HSE06 hybrid DFT gives In3PAs2 in Pm, #6 (Pm-type order, 44% pairs of dissimilar atoms) a lattice constant a of 7.393 Å, a lattice constant b of 4.271 Å, a lattice constant c of 10.45 Å, a density of 5.286 g/cm³, a mean distance to the nearest neighbour of 2.593 Å and a β of the conventional cell of 90.03 °. DFT (PBEsol) predicts that FeCuGa2 in P4/mmm (-1.2% uniaxial strain along [001]) has a lattice constant a of 3.957 Å, a lattice constant c of 3.172 Å, a density of 8.656 g/cm³, a mean distance to the nearest neighbour of 2.536 Å, a shortest distance from Fe to its first shell of neighbours of 2.536 Å and a longest distance from Fe to its first shell of neighbours of 2.798 Å.